HfTiZr6 (Cmmm), constrained to the HfTiNb6 lattice; LDA; density of states within about 0.2 eV of the Fermi level: 1.209 states/eV per atom
NiCuP2 (P-3m1); PBEsol; elastic constant C13: 82.05 GPa; elastic constant C33: 274.1 GPa; elastic constant C44: 37.69 GPa; Poisson's ratio (Hill average): 0.367; longitudinal speed of sound in a polycrystal: 5.960 km/s; transverse speed of sound in a polycrystal: 2.728 km/s